Within r²SCAN+D3(BJ), a freestanding sheet of ordered MoS1.5Te0.5 (Cm) (2-layer stack) is found to have an ionization energy of 5.28 eV. ordered CdS0.75Se0.25(0 1 0) (Cm) (6.4 Å thick) was studied in LDA, where its ionization energy equals 6.24 eV. Within PBE, the (11-20) surface of CdZnTe2 (R3m) (4.5 Å film) is found to have an ionization energy of 5.43 eV. Cu3InO2(0001) (R-3m) (13.1 Å thick) was studied in PBE, where its ionization energy equals 4.24 eV. The (0001) surface of hexagonal La2O3 (P-3m1) (18.1 Å film) was studied in PBE, where its ionization energy equals 5.34 eV. monoclinic NaN3(1 0 0) (8.9 Å thick) was studied in PBEsol, where its ionization energy equals 5.57 eV. Within HSE06+D3(BJ), Zn2CdSSe2(0 1 0) (Cm) (6.1 Å thick) is found to have an ionization energy of 6.39 eV. Within PBE, a freestanding sheet of GeSb2SeTe3 (R3m) (2-layer stack) is found to have an ionization energy of 4.72 eV.